r²SCAN run on AlZn15Ag4 (P4/mmm, No. 123) finished: colour CIELAB (L*) = 94, colour CIELAB (a*) = 0.00, colour CIELAB (b*) = 5, colour CIELAB (C*) = 5